DFT results

formula	symmetry	case	functional	cell volume per atom [Å^3/atom]
HfZrNb₂O₈	P-4m2	(001) biaxial strain, ε = +1.5%	PBE	11.3
CaMnF4	I4/mcm	+2.4% biaxial strain in the (001) plane	SevenNet-l3i5 (machine-learned potential)	13.8